formula  space group  functional  bulk elastic modulus [GPa]
CsNaF2  Pnma  r2SCAN+rVV10  35
copper oxide (CuO2)  P2_1/c, #14  r2SCAN+U+rVV10  123
ReSb5O28S4  R3, #146  r2SCAN+rVV10  52
potassium lanthanum cobalt germanide (K2La3Co8Ge8)  I4/mmm, #139  r2SCAN+rVV10  51
Zn5Be3As4I4  P1, #1  r2SCAN+rVV10  35
Sr2NaSbO4  Pmn2_1, #31  DFT-r2SCAN  67
In3AgAs2Te2  P-4m2, #115  r2SCAN+rVV10  51
strontium magnesium silicide (Sr5Mg24Si18)  Cmmm, #65  DFT (LDA)  58
TiFeCo  Imma  DFT-r2SCAN  157
L21-AlTiNi2  -  DFT-r2SCAN  181
Y7Ir16O48B  P31m, #157  DFT-r2SCAN  145
MgV2O5  Cmcm  r2SCAN+U+rVV10  114
Sc4As2S3  P-3m1  r2SCAN+rVV10  49
Bi2Ge3O9  P6_3/m, #176  DFT-r2SCAN  50
Sr23SiO24  Pm  DFT-r2SCAN  84
W4CoSi2  Cmmm  DFT-r2SCAN  298